Computed values

crystal; space group; case; functional; total energy per atom referenced to zero strain [meV per atom]; σ_uniaxial (tensile > 0) [GPa]
SnGa4Se7; Pc; +1% uniaxial strain along [001]; r2SCAN; 0.354; 0.514